Zn on Hf's site near the interface of amorphous HfO2 on amorphous In3GaZn2O8 (2.0 Å into the amorphous HfO2 from interface 1, at a site bonded to 8 O) was studied in r²SCAN (remark: one site in one model; includes a wider rearrangement of the stack; involves a charge at which the stack's own anions bond to each other; not converged with the cell's size; the same calculation in HSE06 missed its lab check), where its E(+2/0) − EV, with EV of amorphous In₃GaZn₂O₈ equals 0.27 eV and its E(0/-2) − EV, with EV of amorphous In₃GaZn₂O₈ equals 0.49 eV.